First-principles data

Sn$_2$S$_3$Se in Ima2, -1% (001) biaxial strain by PET-MAD-S 1.6 (machine-learned potential) → ΔE vs. the undeformed cell 1.503 meV per atom, ⟨σ$_∥$⟩ (tension positive) -0.983 GPa
BeTe in P4$_2$/mnm, uniaxial strain ∥ [110]: +2%, transverse dimensions constant by GGA-PBEsol → ΔE vs. the undeformed cell 2.308 meV per atom, uniaxial tensile stress (negative in compression) 1.595 GPa
GaAlBiSb in Cc, +1.5% shear strain between [001] and [010] by PET-OMat-S (machine-learned potential) → ΔE vs. the undeformed cell 0.529 meV per atom, shearing stress 0.377 GPa
Ge$_3$Si$_6$C in Cm, uniaxially strained by +1.5% along [001] by GGA-PBEsol → ΔE vs. the undeformed cell 2.478 meV per atom, uniaxial tensile stress (negative in compression) 2.829 GPa
Pb$_4$CdSTe$_4$ in R3m, +3.6% shear, axes [11$\bar{2}$0] and [1$\bar{1}$00] by r2SCAN+rVV10 → ΔE vs. the undeformed cell 2.383 meV per atom, shearing stress 0.680 GPa
In$_5$P$_4$Sb in I$\bar{4}$m2, -1% (001) biaxial strain by GGA-PBEsol → ΔE vs. the undeformed cell 1.400 meV per atom, ⟨σ$_∥$⟩ (tension positive) -0.836 GPa
RbKBr$_2$F$_2$ in Cmcm, +3% (100) biaxial strain by r²SCAN → ΔE vs. the undeformed cell 6.974 meV per atom, ⟨σ$_∥$⟩ (tension positive) 1.337 GPa
Zn₄SSeTe₂ in Cm, +1.5% uniaxial strain along [010] by Stillinger-Weber (force field) → ΔE vs. the undeformed cell 1.764 meV per atom, uniaxial tensile stress (negative in compression) 1.474 GPa
ScIn3AlN5 in R3m, +3% uniaxial strain along [1-100], other dimensions held by GGA-PBEsol → ΔE vs. the undeformed cell 9.059 meV per atom, uniaxial tensile stress (negative in compression) 6.679 GPa
HfSn2Se6 in R-3, +3.6% uniaxial strain along [11-20] by BEEF-vdW → ΔE vs. the undeformed cell 7.891 meV per atom, uniaxial tensile stress (negative in compression) 2.348 GPa
CsK$_2$TlCl$_4$ in P2/m, +0.8% (001) biaxial strain by DFT-LDA → ΔE vs. the undeformed cell 0.198 meV per atom, ⟨σ$_∥$⟩ (tension positive) 0.166 GPa
CdCN$_2$ in R$\bar{3}$m, uniaxially strained by -1.5% along [11$\bar{2}$0] by GGA-PBEsol → ΔE vs. the undeformed cell 0.757 meV per atom, uniaxial tensile stress (negative in compression) -1.248 GPa
TeO$_2$ in Fdd2, uniaxially strained by -1% along [010] by SOGGA (remark: doubtful: it relaxed to a cell whose proportions differ from the given one's by over 8%) → ΔE vs. the undeformed cell 0.536 meV per atom, uniaxial tensile stress (negative in compression) -1.048 GPa
Na$_2$PdH$_6$ in Fm$\bar{3}$m, uniaxially strained by +1% along [001] by r2SCAN+D3(BJ) → ΔE vs. the undeformed cell 0.130 meV per atom, uniaxial tensile stress (negative in compression) 0.411 GPa
InAl2BN4 in P-42m, +3.6% uniaxial strain along [001], other dimensions held by PET-OMAD-S (machine-learned potential) → ΔE vs. the undeformed cell 12.31 meV per atom, uniaxial tensile stress (negative in compression) 10.69 GPa
CdZn$_4$Se$_5$ in R3m, -2.25% (0001) biaxial strain by r2SCAN+D3(BJ) → ΔE vs. the undeformed cell 9.283 meV per atom, ⟨σ$_∥$⟩ (tension positive) -2.892 GPa